Calculated properties

α-cristobalite SiO₂(101) slab with single (Q3) silanols at a coverage of 4.9 nm⁻², C atom (in C7H10HfN; bonded to 2 H, N and Hf) of the adsorbed product of the step O-Hf(C5H5)(NMe2)2* → O-Hf(C5H5)(NMeCH2)* + HNMe2 (earlier: HfCp(NMe2)3 binds at O-H and loses NMe2 as HNMe2), areal coverage of 0.61 per square nanometer
functional: PBEsol ΔSCF on r²SCAN+rVV10 geometries
remark: its lab check passed, but had no case like this; the product may have lower forms
core-level C 1s binding energy (from the vacuum level of the adsorbate-free surface, calibrated to one measured line): 288.90 eV

O vacancy near the amorphous HfO₂/amorphous InGa₃Zn₂O₈ interface, 0.7 Å into the amorphous InGa3Zn2O8 from interface 2, total charge +2, reaction: H in the O vacancy + H on a nearby anion → the vacancy + H2
functional: HISS + transition-state theory with a kT/h prefactor
remark: one path at one site in one model; the reactants have a lower arrangement; the start differs between HSE06 and r2SCAN; not checked against measurements
log10 of the zero-point-corrected forward rate per second (at 125 °C): 2.6
log10 of the zero-point-corrected forward rate per second (at 400 °C): 7.1

antiparallel SnS₂ bilayer undergoing an interlayer translation from the AbC AcB to the AbC BaC registry, biaxial strain ε = -2%, site order: bottom to top, uppercase = anion
functional: DFT-LDA
remark: the same calculation in r2SCAN+rVV10 missed its lab check
width of a shear domain wall (Frenkel-Kontorova model): 3.54 nm

an isolated pair of neutral P and Ti atoms, lowest electronic state found, head-on collision, by centre-of-mass energy
functional: scalar-relativistic Hartree-Fock
remark: not checked against measurements
distance of closest approach (at 3000 eV): 0.2923 Å

Al₃O₃N in the amorphous state, reaction Al-O + H2O → Al-OH + H-O of one molecule with one Al-O bond, one 1.74 Å Al-O bond singled out for a low TS, attacked Al center bearing 3 O and 1 N, outgoing O attached to 3 Al with its other bonds 117° and 126° from the one that breaks
functional: r²SCAN+rVV10
remark: this method missed its lab check on reaction energies; a learned potential made the glass; other bonds change too; the search is unsure in glasses with a metal; the attacked bond doesn't fully break
free energy of reaction (each gas at 1 bar, 25 °C): 0.66 eV
free energy of reaction (each gas at 1 bar, 400 °C): 1.33 eV
free energy of reaction (each gas at 1 bar, 900 °C): 2.17 eV

pristine Ru(0001), tricarbonyl(2,3-dimethylbutadiene)ruthenium adsorbed on a full inhibitor layer of acetylacetone (enol) (bound by Hacac → C5H7O2* + ½ H2; 2.5 per nm²), 1.57 nm² supercell
functional: rev-vdW-DF2//r²SCAN+rVV10
remark: not checked against measurements; it binds more strongly between the inhibitors
molecular adsorption energy (negative if bound): -0.66 eV

the gas-phase addition WO2Cl2 + SiH2Cl2 → WO(SiH2ClO)Cl3
functional: r²SCAN-D4//ωB97X-D3(BJ)
remark: not checked against measurements
reaction enthalpy at 298 K: -63.5 kJ/mol

clean m-HfO₂(-111) surface with an adsorbed Zn_4 cluster, energetically preferred 3D or upright adsorption geometry
functional: r²SCAN+rVV10
shortest Zn-Zn distance within the cluster: 2.38 Å
shortest distance to a surface O atom: 2.00 Å
net Bader charge on the cluster: 0.29 e
net Hirshfeld spin moment on the cluster: 0.0 μB
adhesion energy against the free cluster frozen in this shape (positive if bound): 2.14 eV

beta-Ga2O3 (C2/m), Au on Ga's site, charge 0, on the Ga site with 6 O at 1.94 to 2.07 Å, atom: O with 2 Ga at 1.86 to 1.98 Å and 1 Au at 2.02 Å, 2.0 Å from the defect
functional: r²SCAN ΔSCF
remark: such values missed their lab check
core-level O 1s binding-energy shift (relative to the same site in the perfect crystal): 0.24 eV
core-level O 1s binding-energy shift (relative to the mean over O's sites in the perfect crystal): 0.02 eV
initial-state part of the O 1s shift (relative to the same site in the perfect crystal): 0.82 eV
final-state (screening) part of the O 1s shift (relative to the same site in the perfect crystal): -0.58 eV

Si-O bond breaking by HF(aq) in SiO₂ modeled as a Si(OH)F₂-OSiH₃ cluster, 1 M etchant, 3 more waters treated explicitly, associative channel
functional: ωB97M-V/C-PCM//B3LYP-D4
remark: this method missed its lab check
Gibbs energy barrier at 25 °C (largest rise from the reactants or any minimum reached first): 42.0 kJ/mol
log10 of the Eyring rate per bond in s⁻¹ (25 °C, 1 mol/L of etchant): 5.4

SiF₂-Si + HF reaction in water (Si–Si cleavage, (100)-like edge of the H-capped Si10 cage), 1 M etchant, 3 more waters treated explicitly, associative channel
functional: LC-ωPBE-D3(BJ)/SMD//B3LYP-D4
remark: this method missed its lab check; the change with temperature is unreliable; B3LYP-D4 and ωB97M-V disagree, so the saddle may be misplaced
log10 of the Eyring rate per bond in s⁻¹ (80 °C, 1 mol/L of etchant): -1.2

wurtzite GaN (P63mc), N on Ga's site, net spin 1 μB at charge +1 and 0 μB at charge 0
functional: DD-r²SCAN
remark: such values missed their lab check
emission width at 0 K (electron capture at charge +1): 0.38 eV
emission width at 0 K (hole capture at charge 0): 0.38 eV

F interstitial in amorphous Ga-Zn-O (Ga:Zn = 1:1), site occupied as fluoride at defect charge -1, Zn cations 1.97, 2.08 and 2.25 Å from F, electron chemical potential at the CBM, ½F₂ reference state
functional: DD-PBE0
remark: a learned potential made the glass; not checked against measurements; one site in one model
formation energy (charge -1): -3.83 eV

amorphous InGaZnO₄ cooled from the melt at 3 K/ps, Zn atom (neighbours O at 1.86, 1.92, 2.06 and 2.08 Å; nearest metal Ga at 2.83 Å; 4.13 Å from the defect) at interstitial H (charge 0; as H on metal; nearest metals In at 2.0 Å, Ga at 2.1 Å, Ga at 2.7 Å, Ga at 2.7 Å and In at 2.8 Å)
functional: HSE06 on r²SCAN geometries
remark: a learned potential made the glass; the structure isn't a minimum in HSE06; this form is never the stable one in HSE06
net s spin on the atom (in its PAW sphere): 0.000 electrons
net p spin on the atom (in its PAW sphere): 0.002 electrons
net d spin on the atom (in its PAW sphere): 0.003 electrons

three-coordinated Si dangling-bond site (all three neighbours Si) near the interface of HfO₂/SiO₂ on a Si(001) substrate, 0.6 Å into the Si from interface 4, the lower (001) face of Si against SiO2, total charge 0, reaction: Si-H → H in one of that atom's back bonds
functional: r²SCAN + harmonic transition-state theory
remark: one path at one site in one model; only H's modes are counted; no tunnelling; the same calculation in HSE06 missed its lab check
kinetic isotope effect on the forward rate, hydrogen over deuterium (at 125 °C): 1.8
kinetic isotope effect on the forward rate, hydrogen over deuterium (at 400 °C): 1.6
kinetic isotope effect on the reverse rate, hydrogen over deuterium (at 125 °C): 1.3
kinetic isotope effect on the reverse rate, hydrogen over deuterium (at 400 °C): 1.3

pristine W(110), reaction ZrCp(NMe2)3 → Zr(C5H5)(NMe2)2* + NMe2* (ZrCp(NMe2)3 = (cyclopentadienyl)tris(dimethylamido)zirconium), 1.13 nm² surface unit cell, gas-phase pressure of 10 Pa
functional: transition-state theory on rev-vdW-DF2//r²SCAN+rVV10
remark: this method missed its lab check on sticking probabilities; crowded by its periodic images; the adsorbed molecule has a nearly broken bond; the product can fall back, so it assumes a further step that takes 1 s; with estimated vibrations
log10 of the net rate per site in s⁻¹, ignoring competing reactions (150 °C): -1.5
log10 of the net rate per site in s⁻¹, ignoring competing reactions (250 °C): -0.5
log10 of the net rate per site in s⁻¹, ignoring competing reactions (350 °C): -0.8
log10 of the net rate per site in s⁻¹, ignoring competing reactions (450 °C): -0.9

(111)-oriented silicon with H termination (1 H per surface Si), reaction Si-H* + GaMe3 → Si-GaMe2* + CH4 (ligand exchange on a hydrogen-ended surface), 1.15 nm² supercell
functional: HSE06-D3(BJ)//r²SCAN+rVV10 with a ωB97M-V cluster correction
remark: not checked against measurements
activation barrier (from the adsorbed state): 1.46 eV
transition-state energy (relative to the separated reactants): 1.01 eV
reverse barrier (from the adsorbed products): 2.08 eV
overall barrier (largest rise from any state to a later one, desorption included): 1.46 eV

gas-phase reaction GeH2(C2H4) → GeH2 + C2H4
functional: ωB97M(2)//PBE0-D3(BJ)
remark: not checked against measurements
bond dissociation enthalpy at 298 K: 74.0 kJ/mol

gaseous TaBr5, name: tantalum pentabromide
functional: ωB97X-D3(BJ)
shortest Ta-Br distance (center to ligand): 2.414 Å
longest Ta-Br distance (center to ligand): 2.459 Å
smallest Br-Ta-Br angle: 90 degrees
largest Br-Ta-Br angle: 180 degrees

otherwise clean Si(001)-2×1, reaction F* + H* → HF(g) (recombinative desorption) at the two atoms of one dimer (Si-F and Ge-H), 2.36 nm² supercell
functional: r²SCAN+rVV10
change in the cell's outward dipole (at the transition state, from the surface before the step): 0.12 e Å
Hirshfeld charge of the reacting Si atom (at the transition state): 0.13 e
Hirshfeld charge of the reacting Ge atom (at the transition state): -0.08 e
Hirshfeld charge of the reacting F atom (at the transition state): -0.09 e
Hirshfeld charge of the reacting H atom (at the transition state): 0.10 e
change in the cell's outward dipole (after the step, with any gaseous product gone, from the surface before the step): 0.06 e Å

In-Ga-Zn oxide (amorphous, 2:1:2 metal atomic ratio), Zn atom (bonded to 3 O; 3.65 Å from the defect) at interstitial H (charge +1; as a hydroxyl; nearest metals In at 2.6 Å, Zn at 2.7 Å, In at 2.7 Å, In at 2.7 Å and In at 2.8 Å)
functional: DFT (r2SCAN)
remark: such values missed their lab check; a learned potential made the glass
quadrupole coupling C_Q of ⁶⁷Zn: 55.1 MHz
field-gradient asymmetry η: 0.16

elementary step Nb(CH₃)₂Cl* + * → Nb(CH₃)₂* + Cl* on NbSi₂(10-12) with Si termination
functional: harmonic transition-state theory on r²SCAN+rVV10//rev-vdW-DF2
remark: the same calculation in rev-vdW-DF2 missed its lab check on barriers; a bond is so stretched that an adsorbate may be little more than its pieces
log10 of the backward rate constant in s⁻¹ (300 °C, per site at unit coverages): 7.5

dissociation of adsorbed SiH₃SiH₂SiH₂ into adsorbed SiH₂SiH₂ and SiH₃ on the Si-terminated C54 TiSi₂(111) surface
functional: optB88-vdW//rev-vdW-DF2
remark: not checked against measurements
reaction energy (each species adsorbed separately): -0.16 eV

reaction BC* → B* + C* on Si-terminated tetragonal MoSi2(112)
functional: harmonic transition-state theory on r²SCAN+rVV10//rev-vdW-DF2
remark: the same calculation in rev-vdW-DF2 missed its lab check on barriers; the saddle has no imaginary mode on a rigid slab; the surface itself rearranges
log10 of the forward rate constant in s⁻¹ (200 °C): -9.4
log10 of the forward rate constant in s⁻¹ (300 °C): -5.4
log10 of the forward rate constant in s⁻¹ (400 °C): -2.7